Computed values

At the GGA-PBEsol level, a neutral Bi interstitial in La4BiAsSe2 (P2/m) (32-atom cell, from the pure elements) shows a formation energy E_f of 2.78 eV.